Computed values

We ran DFT (r2SCAN) on orthorhombic Sc5Bi3 intermetallic in Pnma and found that its Sc 3d contribution to N(EF) in states per eV per Sc atom is 1.02, its Bi 6s contribution to N(EF) in states per eV per Bi atom is 0.004 and its Bi 6p contribution to N(EF) in states per eV per Bi atom is 0.072.

When tetragonal Fe2Ni5Al intermetallic in I4/mmm is calculated with DFT (r2SCAN), the hyperbolic bandwidth is 0.00 eV and the average interband ε₂ between 800 and 2500 nm is 39.

We ran hybrid DFT (HSE06) on monoclinic rubidium thallium platinum oxide (Rb2Tl2PtO6) in C2/m and found that its calculated energy gap is 2.36 eV.

We ran r²SCAN+U on rhombohedral indium chromium oxide (InCrO3) in R-3 and found that its conduction-band density-of-states effective mass is 0.23 mₑ, its effective density of states in the conduction band at 300 K is 2.7e+18 cm^-3, its energy offset of the next same-spin conduction band is 1.19 eV, its exchange splitting between the conduction band minima of the two spin channels is 0.13 eV, its hole effective mass mh* is 2.4 mₑ and its mh* (DOS) is 4.7 mₑ.